With r²SCAN+rVV10, we obtain for the (001) face of LuYS3 [Pnma, orthorhombic] a surface energy γ of 1.02 J m⁻². With r²SCAN+rVV10, we obtain for the (100) face of Y3CTe [Pm-3m, cubic] (another cut) (remark: perhaps lowered by a distortion) a surface energy γ of 0.80 J m⁻². With GGA-PBEsol, we obtain for the (102) face of NbMoN3 [Cmcm, orthorhombic] a surface energy γ of 1.17 J m⁻². With r²SCAN, we obtain for the (100) face of Zr6Pd16Ga7 [Fm-3m, cubic] a surface energy γ of 1.69 J m⁻². Calculations on the (213) face of Pt3Sn [I4/mmm, tetragonal] with r²SCAN yield a surface energy γ of 1.25 J m⁻². With r²SCAN, we obtain for the (0001) face of TiPd3Cu2 [P-3m1, trigonal] a surface energy γ of 1.65 J m⁻². Calculations on the (120) face of monazite-type lanthanum orthoarsenate with r²SCAN yield a surface energy γ of 0.72 J m⁻². With r²SCAN, we obtain for the (112) face of Ni6Zn2C [P4/mmm, tetragonal] a surface energy γ of 2.09 J m⁻². Calculations on the (01-12) face of RhSn4 [P3_121, trigonal] with r²SCAN yield a surface energy γ of 0.71 J m⁻². With r²SCAN, we obtain for the (130) face of coesite (silicon dioxide) a surface energy γ of 2.09 J m⁻². In experiments on SiO2 (amorphous), the mean surface energy is 0.26 J/m² (siloxane (Si-O-Si) surface). Calculations on the (210) face of B1 lithium bromide with r²SCAN+rVV10 yield a surface energy γ of 0.34 J m⁻². With r²SCAN, we obtain for the (130) face of Hf5ZrN4 [Pmmm, orthorhombic] a surface energy γ of 1.69 J m⁻².